Calculated properties

Q: What does DD-PBE0 on r2SCAN geometries give for a single interstitial Ag atom in a-LaAlO$_3$ (charge state +1, averaged over cells) (remark: not checked against measurements; a learned potential made the glass)?
A: The migration energy barrier to a distance of 10 Å, referenced to the lowest site is 2.01 eV.

Task: estimate the rev-vdW-DF2 result for the reaction CNH* → CN* + H* on Al/Ru-terminated RuAl(110) (remark: not checked against measurements).
Answer: Δ$_r$E for separately adsorbed species -0.20 eV

Q: What does DFT-r2SCAN give for the (Nb$_{\mathrm{W}}$ + N$_{\mathrm{Se}}$) complex in 2H-tungsten diselenide (2H polytype, at the measured lattice, charge -1, Cs symmetry, atom: the defect's N, with 2 W and 1 Nb as neighbours)?
A: The on-site force constant along the stiffest axis (all other atoms fixed) is 17.4 eV/Å², the self-force constant along the middle principal axis with the rest of the lattice frozen is 15.9 eV/Å² and the self-force constant along the softest principal axis with the rest of the lattice frozen is 15.3 eV/Å².

Q: What does rev-vdW-DF2 give for an ordered monolayer of the phosphonic acid C18H39O3P (R-PO(OH)2 → RPO3H* + ½ H2, R = octadecyl) on uncoated ZrN(100) substrate (remark: this kind of calculation missed its lab check)?
A: The optimal packing density among 3.18, 3.82 and 4.77 (lowest energy per molecule) is 3.82 molecules/nm².